Task: estimate the PET-OMat-S (machine-learned potential) result for Cu3S2Se (P3m1, trigonal) (3 GPa).
Answer: shear modulus (Hill average) 9.40 GPa, Young's modulus (Hill average) 27.30 GPa, elastic constant C11 110.4 GPa, elastic constant C12 85.97 GPa, elastic constant C13 81.89 GPa and elastic constant C33 117.6 GPa

Task: estimate the PET-OMat-S (machine-learned potential) result for diindium pentatelluride (In2Te5) (I4/m, tetragonal).
Answer: shear modulus (Hill average) 14.30 GPa, Young's modulus (Hill average) 32.61 GPa, elastic constant C11 30.19 GPa, elastic constant C12 -3.93 GPa, elastic constant C13 11.69 GPa and elastic constant C33 54.72 GPa